compound & theory & Bader charge on the adsorbate (net) [e] & ΔΦ upon adsorption (1 adsorbate per 1.02 nm²) [eV] & highest-frequency harmonic mode of the adsorbate [cm^-1] \\
\hline
adsorbed PFO on Ru(0001) & rev-vdW-DF2 & -0.40 & 0.37 & 917 \\